DFT results

Within DFT-r2SCAN, Ta4WRh [P4/mmm] is found to have an interband imaginary permittivity ε″ at 3 eV of 16 and an interband imaginary permittivity ε″ at 5 eV of 15.
NbWMo2 [Fm-3m] was studied in DFT-r2SCAN, where its interband imaginary permittivity ε″ at 0.5 eV equals 48, its interband imaginary permittivity ε″ at 0.75 eV equals 31, its interband imaginary permittivity ε″ at 1 eV equals 33, its interband imaginary permittivity ε″ at 1.25 eV equals 35, its interband imaginary permittivity ε″ at 1.5 eV equals 34 and its interband imaginary permittivity ε″ at 2 eV equals 21.